| crystal | symmetry | method | remark | surface energy per unit area [J/m²] |
|---|---|---|---|---|
| In5O18Sc3Sn2Zn2(01-11) surface | P3 | r²SCAN | may be polar | 1.6 |
| Cu2Hf3Pt3Sc2Sn5(001) surface | C2 | r²SCAN | may be polar | 1.8 |